| Compound | System | Functional | Result |
|---|---|---|---|
| otherwise H-covered diamond(001)-2×1 | reaction H(g) + Cl* → HCl(g) (abstraction by a radical) at a surface C atom, a neighbouring C bears H, 1.01 nm² cell | r²SCAN+rVV10 | TS distance between the H and Cl atoms that become bonded 1.82 angstrom; transition-state interatomic distance of the C–Cl bond broken in the reaction 1.92 angstrom; lower bound on the magnitude of the imaginary frequency at the transition state 433 cm-1 |
| TiN(111), with a full layer of NH in the places of the next N | reaction N-TiCl3* + H → N-TiCl2* + HCl (ligand's removal by a hydrogen atom; following N-H* + TiCl4 → N-TiCl3* + HCl; the grafted Ti is bonded to one N and two NH of the surface), 0.93 nm² cell | r²SCAN+rVV10 | TS distance between the H and Cl atoms that become bonded 1.87 angstrom; transition-state interatomic distance of the Ti–Cl bond broken in the reaction 2.39 angstrom; lower bound on the magnitude of the imaginary frequency at the transition state 655 cm-1 |